When an O atom (bonded to 1 In and 2 Ga; to 2 In and 1 Ga without the defect; 3.00 Å from the defect) at an O vacancy holding two H (charge 0; as two H on metals; the missing O was bonded to 1 In, 2 Ga and 1 Zn; nearest metals Ga at 2.0 Å, Ga at 2.2 Å, In at 2.3 Å, Zn at 2.8 Å and Ga at 3.4 Å) in amorphous InGaZnO_x (In/Ga/Zn molar ratio 2/3/1) is calculated with HSE06 on r²SCAN geometries (remark: such values missed their lab check; a learned potential made the glass), the ¹⁷O quadrupolar coupling constant C_Q is -3.69 MHz.

When F_i near the a-Al2O3/a-InGaZn4O7 interface (7.0 Å into the amorphous InGaZn4O7 from interface 1, bonded to 1 In + 1 Zn at charge +1, bonded to 1 In + 1 Zn at charge -1) is calculated with HISS (remark: one site in one model; shallow levels aren't counted; a charge that is stable in HSE06 wasn't tried in r2SCAN), the stable charge state at the a-InGaZn4O7 VBM is 1 e and the stable charge q with the Fermi energy at the amorphous InGaZn4O7 conduction-band edge is -1 e.

We ran r2SCAN meta-GGA on the Ru_Sc substitution at the CSL Σ3 (112)[1-10] symmetric tilt boundary in Al3Sc with the L1_2 structure (substituting for Sc 1.5 Å from the boundary plane, one solute atom per 1.64 nm²) (remark: not checked against measurements) and found that its segregation energy relative to a substitutional site in bulk Al3Sc (negative = favorable segregation) is -0.71 eV.

We ran HSE06 hybrid DFT on interstitial O near the interface of amorphous HfO2 on amorphous SiO2 (1.3 Å into the amorphous HfO2 from interface 1, bonded to 3 Hf at charge +1, bonded to 1 Hf + 1 Si at charge -2) (remark: one site in one model; the defect moves or rebonds away from this site) and found that its net spin moment, q = 0 is 0.00 μ_B, its nearest-neighbor distance of the O atom, to Hf, charge state 0 is 2.028 Å and its IAO charge on the oxygen atom (q = 0) is -0.77 e.